DFT results

## MoCo2 (space group No. 227)
LDA (VWN) results
density of states within about 0.2 eV of the Fermi level: 1.781 states/eV per atom
spin polarisation near the Fermi level: -8.93 %
largest spin moment on one atom: 0.291 μB

## AlB2-type scandium diboride, +2% [11-20] uniaxial strain
DFT-PBE results
density of states within about 0.2 eV of the Fermi level: 0.309 states/eV per atom
mean Fermi velocity: 5.930 10⁵ m/s
energy relative to the unstrained cell: 5.798 meV/atom
uniaxial stress, positive in tension: 9.159 GPa